Gd,Ta-codoped polar orthorhombic ZrO2 (Pca2₁) with 3.12% Gd and 3.12% Ta on the cation sites, stress-free, one quasi-random Zr30GdTaO64 cell
functional: r2SCAN+rVV10
remark: not checked against measurements
VRH bulk modulus: 207 GPa
polycrystalline shear modulus in the Hill approximation: 107 GPa